CdBH5 (space group C2/c) by HSE06 → shortest bond length from Cd to its first coordination sphere 1.836 Å, longest Cd bond length in the first coordination shell 1.836 Å
H2CdF4 (space group C2/m) by GGA-PBEsol → shortest bond length from Cd to its first coordination sphere 2.335 Å, longest Cd bond length in the first coordination shell 2.337 Å